DFT results

crystal, case, theory, remark, "min. d(Nb–Nb), intracluster [Å]", shortest adsorbate–O(surface) distance [Å], sum of the Bader charges of the cluster atoms [e], "cluster-projected net spin moment, Hirshfeld scheme [μB]", adhesion energy relative to the free cluster frozen in its supported geometry (positive = bound) [eV]
Nb_n (n = 4) on bare rutile-phase TiO2(110), most stable of the structures adsorbed flat, r²SCAN+rVV10, depends on the slab's thickness, 2.71, 2.03, 3.44, 2.0, 14.44